Calculated properties

[DFT-HSE06] monoclinic Li2In2STe3 [C2, no. 5], substitutional I on the Te site (I_Te) (site 1 of 2), sublattice concentration 1/12 (remark: doubtful: it includes the strain energy of another functional's geometry): substitutional energy = 0.95 eV
[DFT-PBEsol] orthorhombic Pd2Sn [Pnma, no. 62], substitutional Mg on the Sn site (Mg_Sn), sublattice concentration 1/8: substitutional energy = -0.37 eV
[DFT-r2SCAN] tetragonal LuBi2O4At [P4/mmm, no. 123], substitutional Sn on the Bi site (Sn_Bi), sublattice concentration 1/8: substitutional energy = 0.49 eV
[HSE06+D3(BJ)] trigonal Hf3S4Te2 [P3m1, no. 156], substitutional Ta on the Hf site (Ta_Hf) (site 2 of 3), sublattice concentration 1/12: substitutional energy = 2.74 eV
[DFT-r2SCAN] monoclinic Na2SrThTe4 [P2/m, no. 10], substitutional Sb on the Te site (Sb_Te) (next to 3 Na, 1 Sr and 2 Th), sublattice concentration 1/16: substitutional energy = 2.29 eV
[DFT-PBEsol] MgSiO3 post-perovskite, substitutional Ir on the Mg site (Ir_Mg), sublattice concentration 1/6: substitutional energy = 8.61 eV
[PET-MAD-S 1.6 (machine-learned potential)] triclinic TaNb5As2P4 [P1, no. 1], substitutional Ti on the Ta site (Ti_Ta), sublattice concentration 1/4: substitutional energy = -0.61 eV
[DFT-PBEsol] hexagonal Zr5Al3N [P63/mcm, no. 193], substitutional S on the N site (S_N), sublattice concentration 1/4: substitutional energy = 0.47 eV
[DFT-HSE06] KLiSO4 [P63], N substituting for O (2-fold site), 1 in 24 (remark: doubtful: it includes the strain energy of another functional's geometry): substitutional energy = 5.27 eV
[DFT-r2SCAN] La3Rh2Ag2Ge4 [Immm], Pt substituting for Ag, 1 in 6: substitutional energy = -1.78 eV
[DFT-r2SCAN] orthorhombic La2Ni9Si [Cmmm, no. 65], substitutional Y on the La site (Y_La), sublattice concentration 1/6: substitutional energy = -0.42 eV
[DFT-PBEsol] trigonal Ba3Hf2ZrO9 [P-3m1, no. 164], substitutional Nb on the Hf site (Nb_Hf), sublattice concentration 1/6: substitutional energy = 2.82 eV
[optPBE-vdW] NiIn3 [P42/mnm], Pb substituting for In (6-fold site), 1 in 24 (remark: doubtful: it includes the strain energy of another functional's geometry): substitutional energy = 0.48 eV
[DFT-HSE06] MgZrSb2 [P-3m1], Cu substituting for Mg, 1 in 9: substitutional energy = 1.19 eV
[r2SCAN+rVV10] monoclinic ordered In0.5Al0.5N [Cm, no. 8], substitutional B on the Al site (B_Al) (site 2 of 3), sublattice concentration 1/8 (remark: doubtful: the cell isn't fully relaxed): substitutional energy = 1.84 eV
[DFT-HSE06] alpha-PbO2 [Pbcn, no. 60], substitutional F on the O site (F_O), sublattice concentration 1/16 (remark: doubtful: it includes the strain energy of another functional's geometry): substitutional energy = -2.03 eV